DFT results

DFT (PBEsol) gives MgZn4O5 in R3m (under 10 GPa) an atomic volume of 11 A^3/atom.

DFT (PBE) predicts that MgCd4O5 in R3m has an atomic volume of 16 A^3/atom.